{"compound": "K6B2Sb3As", "space_group": "P1", "method": "DFT (PBEsol)", "compression modulus [GPa]": 15}
{"compound": "YLa2Mg", "space_group": "#99", "method": "MACE-MPA-0 (machine-learned potential)", "compression modulus [GPa]": 32}